The (100) surface of SnSi2C3 (Imm2) (9.7 Å film) was studied in DFT (LDA), where its computed min. direct gap equals 0.623 eV.

trigonal CoPtNi (P3m1, #156) was studied in DFT-PBEsol, where its cell parameter a equals 2.622 angstrom and its c equals 6.194 angstrom.